DFT results

- rhombohedral NaNSiO (space group R3m, No. 160): DFT (r2SCAN) V/N 16.3 A^3/atom
- tetragonal hafnium tin titanium nitride HfSnTiN3 (space group I4mm, No. 107): PET-OMat-S (machine-learned potential) V/N 12.0 A^3/atom